Simulation summary

As measured, AlN (P63mc) has a transverse speed of sound of 6.27 km/s (typical polycrystalline ceramic, density 3.23 g/cm3) and a Debye temperature of 950 K. PBEsol predicts that hexagonal AlN in #194 (started as NiAs type) has a polycrystalline shear wave velocity of 6.840 km s⁻¹ and a Debye temperature from elastic wave velocities of 1104 K.